| formula | space group | system | theory | remark | energy of substitution [eV] |
|---|---|---|---|---|---|
| CaPdCuZn | R3m | Sr atom occupying a Ca lattice site, 1/8 substitution | WC | doubtful: it includes the strain energy of another functional's geometry | 0.07 |